{"formula": "(100) surface of β-ZrF4 with one ZrF4 unit added", "case": "reaction Zr(OH)4* → Zr(OH)4(g) at the added Zr atom (originally bonded to 6 F), lateral cell area of 1.54 nm²", "xc": "r²SCAN+rVV10", "remark": "not checked against measurements", "desorption energy of the etch product [eV]": 3.42}